Calculated properties

Within rev-vdW-DF2, orthorhombic tin lead sulfide (SnPbS2) [Pmn21] (superlattice with 2/2 periodicity) is found to have a mean Pb–neighbor distance (3 nearest neighbors) of 2.807 angstrom.